When monoclinic potassium erbium tungstate is calculated with r2SCAN, the modulus of rigidity is 45 GPa and the elastic modulus is 117 GPa.
We ran r2SCAN on TiSn2O6 in Cmmm and found that its modulus of rigidity is 104 GPa and its elastic modulus is 269 GPa.